DFT results

At the LDA level, a neutral vacancy on the lanthanum sublattice in InY2La (I-4m2) (36-atom cell, from the pure elements) (remark: doubtful: it includes the strain energy of another functional's geometry) shows a defect formation energy of 2.0 eV.